| crystal | space group | method | energy of formation [eV per atom] |
|---|---|---|---|
| F6KRh | R-3, No. 148 | DFT (r2SCAN) | -2.07 |